With optB88-vdW, we obtain for the (10-10) surface plane of CaMg$_6$Y$_2$ in P6/mmm (15.6-Å-thick slab) (remark: doubtful: it includes the strain energy of another functional's geometry) a surface energy σ of 0.88 J m-2.
Calculations on the (100) surface plane of Pt$_4$CuSn in C2/m (8.8-Å-thick slab) with MACE-MPA-0 (machine-learned potential) yield a surface energy σ of 1.23 J m-2.